Simulation summary

H at the Σ5 (210)[001] symmetric tilt grain boundary in fcc Ag, one solute atom per 0.75 nm²
functional: GGA-PBEsol
remark: the same calculation in r2SCAN missed its lab check
solute trapping energy at the most stable trap site relative to an interstitial site in bulk Ag, negative if trapped: -0.10 eV